With TASK, we obtain for interstitial H in the GeO2/Ge(110) interface region (distance to interface 2 = 1.3 Å, in a-GeO2, CN(O) = 1 at q = +1, CN(O) = 1 at q = -1) (remark: one site in one model; a metastable level in HSE06; its rebonding leaves an atom further out short of a bond; the H stays a proton, with its electrons on the stack's own atoms; the same calculation in HSE06 missed its lab check) a transition level above valence band of Ge (+1/0) of 0.46 eV.

With HISS, we obtain for an O vacancy with added 2 H near the interface of Al2O3 on Ge(001) (0.4 Å into the amorphous Al2O3 from interface 1, the upper (001) face of Ge against Al2O3) (remark: one site in one model; the passivant doesn't stay bonded at the defect; includes a wider rearrangement of the stack; its rebonding leaves an atom further out short of a bond; the same calculation in HSE06 missed its lab check) a transition level above valence band of Ge (+2/0) of 0.31 eV.

With HSE06, we obtain for interstitial H in the SiO2/Ge(001) interface region (2.4 Å inside a-SiO2 from interface 2, coordinated by 1 O (q = +1) or 1 H (q = -1)) (remark: one site in one model; the defect moves or rebonds away from this site; its depth differs with its charge; this method missed its lab check) a transition level above valence band of Ge (+1/-1) of 0.39 eV, a transition level below conduction band of Ge (+1/-1) of 0.27 eV, a transition level above valence band of amorphous SiO2 (+1/-1) of 4.09 eV and a transition level below conduction band of amorphous SiO2 (+1/-1) of 3.38 eV.

With r2SCAN, we obtain for a near-interface Ge vacancy in pseudomorphic Ge on Si(001) (0.7 Å into the Ge from interface 1, at a site bonded to 2 Ge + 2 Si) (remark: one site in one model; the same calculation in HSE06 missed its lab check) a transition level above valence band of Ge (-1/-2) of 0.02 eV.

With HSE06, we obtain for interstitial H near the interface of HfO2 on Ge(001) (7.0 Å into the Ge from interface 1, the upper (001) face of Ge against HfO2, bonded to 2 Ge at charge +1, bonded to 1 Ge at charge -1) (remark: one site in one model; this method missed its lab check) a transition level above valence band of Ge (+1/-1) of 0.33 eV, a transition level below conduction band of Ge (+1/-1) of 0.33 eV, a transition level above valence band of amorphous HfO2 (+1/-1) of 2.13 eV and a transition level below conduction band of amorphous HfO2 (+1/-1) of 3.42 eV.